Calculated properties

Ir5Ta3 in Amm2, at p = 6 GPa; r2SCAN; longest distance from Ir to its first shell of neighbours 2.861 Å; change in volume -1.878 %
Sr2IrCd in Cm, +2.25% biaxial strain in the (001) plane; PBEsol; longest distance from Ir to its first shell of neighbours 2.707 Å; strain normal to the (001) plane -3.166 %
IrRuY in Imma, -1.5% (001) biaxial strain; r2SCAN; longest distance from Ir to its first shell of neighbours 2.679 Å; strain normal to the (001) plane 2.048 %
Ir2Mn in Cmmm; r2SCAN; longest distance from Ir to its first shell of neighbours 2.746 Å
IrRhPt10 in C2/m, +4.5% biaxial strain in the (001) plane; r2SCAN; longest distance from Ir to its first shell of neighbours 2.891 Å; strain normal to the (001) plane -6.151 %
TaVIr2O8 in Immm; r2SCAN; longest distance from Ir to its first shell of neighbours 2.009 Å
In2Ir3CoZr2 in C222, +2% (010) biaxial strain; r2SCAN; longest distance from Ir to its first shell of neighbours 3.114 Å; strain normal to the (010) plane -2.292 %
Ir3Ru2NiSc6 in C2/m, +3% uniaxial deformation along [010]; r2SCAN; longest distance from Ir to its first shell of neighbours 2.786 Å; mean transverse strain -0.799 %
IrTi in Cmmm, -0.75% (001) biaxial strain; r2SCAN; longest distance from Ir to its first shell of neighbours 3.061 Å; strain normal to the (001) plane 0.487 %
CuIrHf in Cmcm, +1.6% (010) biaxial strain; r2SCAN; longest distance from Ir to its first shell of neighbours 3.126 Å; strain normal to the (010) plane -1.788 %
Ir2CoNi in C2/m, -0.75% uniaxial strain along [100]; r2SCAN; longest distance from Ir to its first shell of neighbours 2.674 Å; mean transverse strain 0.168 %